{"formula": "excess oxygen atom in a-TiB2", "case": "one model cell, saddle point controlling the easiest unbounded migration path, neighbouring B (1.36 Å) and Ti (1.90, 2.04, 2.40 Å), no ZPE", "xc": "DFT (r2SCAN)", "remark": "not checked against measurements; for H in metallic glasses such barriers are mostly above the measured ones; a learned potential made the glass", "activation energy of permeation (per atom, from triplet O2 gas) [eV]": -0.65, "activation energy of diffusion [eV]": 2.97}
{"formula": "an extra F atom in amorphous Ir45Ta55", "case": "in one cell, at the highest saddle of the easiest endless path, with nearby atoms Ta 2.06, Ta 2.07, Ta 2.10, Ta 2.43 Å away, without zero-point energy", "xc": "RPBE on rescaled r²SCAN geometries", "remark": "not checked against measurements; the search's rougher settings may have chosen the wrong site or path; an unconverged hop may be higher; for H in metallic glasses such barriers are mostly above the measured ones; a learned potential made the glass", "activation energy of permeation (per atom, from F2 gas) [eV]": -0.26}
{"formula": "excess carbon atom in a-Ti35Al15N50", "case": "no ZPVE, mean of per-cell values", "xc": "PBEsol on rescaled r²SCAN geometries", "remark": "not checked against measurements; the glass itself settled at a saddle, which makes this unsure; an unconverged hop may be higher; for H in metallic glasses such barriers are mostly above the measured ones; a learned potential made the glass", "activation energy of permeation (per atom, from diamond) [eV]": 2.71}
{"formula": "an extra He atom in amorphous W2N", "case": "in one cell, at the highest saddle of the easiest endless path, with nearby atoms W 1.85, W 2.04, N 2.27 Å away, without zero-point energy", "xc": "PBEsol on rescaled r²SCAN geometries", "remark": "not checked against measurements; for H in metallic glasses such barriers are mostly above the measured ones; a learned potential made the glass", "activation energy of permeation (per atom, from He gas) [eV]": 3.91, "activation energy of diffusion [eV]": 2.74}
{"formula": "excess hydrogen atom in a-Ru70Ta30", "case": "single configuration, highest saddle point along the easiest infinite (percolating) pathway, Ru/Ta/Ta neighbours at 1.68/1.93/1.94 Å, no zero-point correction", "xc": "DFT (r2SCAN)", "remark": "this method missed its lab check on diffusion barriers; for H in metallic glasses such barriers are mostly above the measured ones; a learned potential made the glass", "activation energy of permeation (per atom, from H2 gas) [eV]": 0.41, "activation energy of diffusion [eV]": 0.52}
{"formula": "excess chlorine atom in a-Ru80P20", "case": "no ZPVE, mean of per-cell values", "xc": "PBEsol on rescaled r²SCAN geometries", "remark": "not checked against measurements; for H in metallic glasses such barriers are mostly above the measured ones; a learned potential made the glass", "activation energy of permeation (per atom, from Cl2 gas) [eV]": 3.89}
{"formula": "excess oxygen atom in a-W64B20N16", "case": "one simulation box, energy maximum along the lowest-barrier percolating route, surrounded by W at 1.93, 1.98 and 2.10 Å, before zero-point correction", "xc": "RPBE on rescaled r²SCAN geometries", "remark": "not checked against measurements; for H in metallic glasses such barriers are mostly above the measured ones; a learned potential made the glass", "activation energy of permeation (per atom, from triplet O2 gas) [eV]": -0.13, "activation energy of diffusion [eV]": 2.19}
{"formula": "excess chlorine atom in a-W2C", "case": "in one cell, at the highest saddle of the easiest endless path, with nearby atoms W 2.28, W 2.35, W 2.35, W 2.40, C 2.41, C 2.48, W 2.88 Å away, without zero-point energy", "xc": "DFT (r2SCAN)", "remark": "not checked against measurements; for H in metallic glasses such barriers are mostly above the measured ones; a learned potential made the glass", "activation energy of permeation (per atom, from Cl2 gas) [eV]": 5.06}
{"formula": "an extra C atom in amorphous Mo2C", "case": "in one cell, at the highest saddle of the easiest endless path, with nearby atoms Mo 1.91, Mo 1.98, Mo 2.14, Mo 2.15, C 2.18 Å away, without zero-point energy", "xc": "PBEsol on rescaled r²SCAN geometries", "remark": "not checked against measurements; exchange with the host's own atoms wasn't searched, and may be easier; for H in metallic glasses such barriers are mostly above the measured ones; a learned potential made the glass", "activation energy of permeation (per atom, from diamond) [eV]": 2.12, "activation energy of diffusion [eV]": 2.71}
{"formula": "excess nitrogen atom in a-Mo2C", "case": "single cell, highest saddle of the easiest percolating path, local environment Mo(1.92), Mo(1.99), Mo(2.08), Mo(2.15) Å, no ZPE", "xc": "PBEsol on rescaled r²SCAN geometries", "remark": "not checked against measurements; a cell of the glass isn't fully settled; the settled glass's own saddles weren't calculated, which makes the barrier unsure; for H in metallic glasses such barriers are mostly above the measured ones; a learned potential made the glass", "activation energy of permeation (per atom, from N2 gas) [eV]": 1.00, "activation energy of diffusion [eV]": 2.67}
{"formula": "an extra Br atom in amorphous Ti37Al27C36", "case": "in one cell, at the highest saddle of the easiest endless path, with nearby atoms Al 2.44, Al 2.53, Ti 2.55, Ti 2.56, Ti 2.86, Ti 3.25 Å away, without zero-point energy", "xc": "PBEsol on rescaled r²SCAN geometries", "remark": "not checked against measurements; the chain of hops may not join up in DFT; for H in metallic glasses such barriers are mostly above the measured ones; a learned potential made the glass", "activation energy of permeation (per atom, from Br2 gas) [eV]": 2.43}
{"formula": "excess carbon atom in a-Ta50Si20N30", "case": "in one cell, at the highest saddle of the easiest endless path, with nearby atoms Si 1.91, Ta 2.11, Ta 2.15, Ta 2.33, Ta 2.53 Å away, without zero-point energy", "xc": "DFT (r2SCAN)", "remark": "not checked against measurements; a cell of the glass isn't fully settled; the settled glass's own saddles weren't calculated, which makes the barrier unsure; for H in metallic glasses such barriers are mostly above the measured ones; a learned potential made the glass", "activation energy of permeation (per atom, from diamond) [eV]": 2.32}
{"formula": "excess fluorine atom in a-Hf41Si11N48", "case": "in one cell, at the highest saddle of the easiest endless path, with nearby atoms Hf 2.12, Hf 2.12, Hf 2.20, N 2.40 Å away, without zero-point energy", "xc": "DFT (r2SCAN)", "remark": "not checked against measurements; for H in metallic glasses such barriers are mostly above the measured ones; a learned potential made the glass", "activation energy of permeation (per atom, from F2 gas) [eV]": -2.80}
{"formula": "excess fluorine atom in a-W2C", "case": "one simulation box, energy maximum along the lowest-barrier percolating route, surrounded by W at 1.98, 2.07 and 2.11 Å, before zero-point correction", "xc": "RPBE on rescaled r²SCAN geometries", "remark": "not checked against measurements; the search's rougher settings may have chosen the wrong site or path; the chain of hops may not join up in DFT; for H in metallic glasses such barriers are mostly above the measured ones; a learned potential made the glass", "activation energy of permeation (per atom, from F2 gas) [eV]": 1.39}
{"formula": "an extra O atom in amorphous Ti38B25N37", "case": "mean over cells, without zero-point energy", "xc": "PBEsol on rescaled r²SCAN geometries", "remark": "not checked against measurements; a cell of the glass isn't fully settled; the settled glass's own saddles weren't calculated, which makes the barrier unsure; for H in metallic glasses such barriers are mostly above the measured ones; a learned potential made the glass", "activation energy of permeation (per atom, from triplet O2 gas) [eV]": -1.29}